DFT results

With BEEF-vdW, we obtain for RbKAuSb [P2$_{1}$/m] a Debye temperature from elastic constants of 118.2 K.
With AM05, we obtain for YTi$_{2}$N$_{3}$ [P$\bar{3}$m1] (at the lattice parameters of YHf$_{2}$N$_{3}$) a theoretical band gap E$_{g}$ of 0.00 eV.
Calculations on GaB$_{2}$N$_{2}$P [I$\bar{4}$m2] (+2.4% (001) biaxial strain) with GGA-PBEsol yield a lowest optical-branch frequency at the BZ center (negative for an imaginary mode) of 215.7 cm-1.
Calculations on ordered In$_{0.75}$Ga$_{0.25}$Te$_{0.25}$S$_{0.75}$ [Pm] with GGA-PBEsol yield a theoretical band gap E$_{g}$ of 0.66 eV.
With HSE06, we obtain for Li2HgSiSe2Te2 [Fmm2] (+2.4% shear strain between [010] and [100]) (remark: without LO-TO splitting) a highest-frequency Γ mode without LO–TO splitting of 413 cm-1.
Calculations on Cu$_{6}$In$_{2}$N [Fm$\bar{3}$m] with LDA yield a lowest optical-branch frequency at the BZ center (negative for an imaginary mode) of 56.93 cm-1.
With r²SCAN, we obtain for the indium manganese cadmium fluoride In2MnCdF6 [Fm-3m] (remark: not the ground state) a formation enthalpy of -2.29 eV/atom.
Calculations on ordered W$_{0.5}$Mo$_{0.5}$S$_{1.75}$Se$_{0.25}$ [P3m1] (+0.75% (0001) biaxial strain) with GFN1-xTB (tight binding) (remark: doubtful: it relaxed to a cell whose proportions differ from the given one's by over 8%) yield a cell volume per atom of 17.7 Å³ per atom.
With PBEsol+SOC, we obtain for V2AgPd5 [I4/mmm] (remark: not the ground state) a density of states N(E) averaged over approximately E$_{F}$ ± 0.2 eV of 1.191 states/eV per atom, a maximum local spin moment of 1.682 Bohr magnetons and a largest single-atom μ$_{orb}$ (magnitude) of 0.022 Bohr magnetons.
Calculations on LaScS$_{2}$ [R3m] with r²SCAN yield a 300 K lattice-scattering resistivity in the basal plane of 26.00 uOhm cm, a c-axis electron-phonon resistivity at 300 K of 59.87 uOhm cm, a dimensionless electron–phonon coupling λ$_{el}$-ph of 0.164 and an electronic mean free path ℓ at 300 K of 11.91 nm.
Calculations on Rb$_{2}$TeCl$_{4}$I$_{2}$ [I4/m] with B3LYP yield a theoretical band gap E$_{g}$ of 2.93 eV.
Calculations on LiTaPtCd [F$\bar{4}$3m] with rSCAN yield a cell volume per atom of 15.8 Å³ per atom.
Calculations on Y$_{4}$Fe$_{4}$B$_{3}$C [I4mm] with r²SCAN+rVV10 yield a cell volume per atom of 15.5 Å³ per atom.
With mBJ, we obtain for Si [C2/m] (uniaxial strain ∥ [100]: +1%) a theoretical band gap E$_{g}$ of 0.90 eV. When unstrained Si (Fd-3m) is measured, the band gap is 1.11 eV (300 K).
Calculations on SrP$_{6}$ [Fddd] with GGA-PBEsol yield a lowest optical-branch frequency at the BZ center (negative for an imaginary mode) of -49.55 cm-1.
With r²SCAN, we obtain for Sr$_{2}$CdPSb [Cmc2$_{1}$] (at the lattice parameters of Sr$_{2}$CdAsSb) (remark: without LO-TO splitting) a highest-frequency Γ mode without LO–TO splitting of 225 cm-1.
With r²SCAN, we obtain for Ta$_{2}$RuAl$_{3}$ [R$\bar{3}$m] (at the lattice parameters of Hf$_{2}$RuAl$_{3}$) a density of states N(E) averaged over approximately E$_{F}$ ± 0.2 eV of 0.714 states/eV per atom, an orientationally averaged unscreened plasma frequency of 3.859 eV, an in-plane Drude plasma frequency of 4.030 eV, a free-carrier plasma energy in the c direction of 3.491 eV, a ρ$_{0λ}$ averaged over transport directions of 12.99 10⁻¹⁶ Ω m² and a basal-plane resistivity scaling figure of merit (ρ$_{0λ}$) of 11.80 10⁻¹⁶ Ω m².
With r²SCAN, we obtain for L12 CoPt$_{3}$ a maximum local spin moment of 2.280 Bohr magnetons. Experimentally, CoPt3 (Pm-3m) has an ordered moment of 1.64 μB (L1_2 ordered, for Co, bulk, chemically ordered, polarized neutron scattering).
Calculations on Ba2RuInO6 [Fm-3m] with PBEsol+U (remark: not the ground state) yield a magnetic moment of 0.30 μB/atom.
Calculations on CsAg$_{2}$Br$_{3}$ [Immm] (at the lattice parameters of CsAg$_{2}$Cl$_{3}$) with WC yield a theoretical lowest direct bandgap of 2.288 eV.
With HSE12, we obtain for AlBN$_{2}$ [Cm] a theoretical band gap E$_{g}$ of 4.60 eV.
With MACE-MPA-0 (machine-learned potential), we obtain for CaC2-type BaO$_{2}$ (+1.5% strain along [001], no Poisson relaxation) a strain energy E$_{s}$ of 1.662 meV atom⁻¹ and a uniaxial tensile stress (negative in compression) of 1.933 GPa.
Calculations on 27R-SiC (+1.6% (0001) biaxial strain, out-of-plane dimension fixed) with GGA-PBEsol yield a strain energy E$_{s}$ of 9.709 meV atom⁻¹ and an avg. in-plane stress (+ = tension) of 9.086 GPa.
With HSE06, we obtain for InSn [P4/mmm] a cell volume per atom of 27.2 Å³ per atom.